Simulation summary

According to mBEEF, TiP-type HfAs has a density of states within about 0.2 eV of the Fermi level of 0.285 states/eV per atom.

At the DFT (r2SCAN) level, HfV3Al2C2 (P3m1) shows a formation energy of -0.6 eV/atom.